r2SCAN+rVV10 gives the (10-110) surface of HgSbAs (space group R3m) (ending in Sb over As) an electron work function of 4.47 eV. r²SCAN predicts that a (100)-oriented surface of φ-AgIn2 (In-terminated, with Ag beneath) has an electron work function of 4.12 eV.